Simulation summary

[r²SCAN+rVV10] Bi12LaRh4 (Im-3, No. 204): La 5d PDOS per atom integrated over occupied states = 2.0, La 4f PDOS per atom integrated over occupied states = 0.2, centroid of the occupied La 4f PDOS (E_F = 0) = -1.41 eV, Rh 4d PDOS per atom integrated over occupied states = 8.4, centroid of the occupied Rh 4d PDOS (E_F = 0) = -2.84 eV, Bi 6s PDOS per atom integrated over occupied states = 1.8
[r2SCAN] CaGe2O6Zn (C2/c, No. 15): bulk modulus B_0 = 82 GPa